DFT results

ilmenite-type ZnSiO3 [R-3], Zn migration by the vacancy mechanism, charge: 2, path: the easiest by HSE06 on a learned potential's paths -> migration barrier 0.45 eV